{"formula": "AlHF₂ adsorbed on the Ru(0001) surface", "xc": "rev-vdW-DF2", "closest Al(ads)–Ru(surf) contact [angstrom]": 2.55, "closest F(ads)–Ru(surf) contact [angstrom]": 2.29, "closest H(ads)–Ru(surf) contact [angstrom]": 1.69, "longest Al-F bond length in the adsorbate [angstrom]": 1.74, "Al-H bond length of the adsorbed species [angstrom]": 1.91}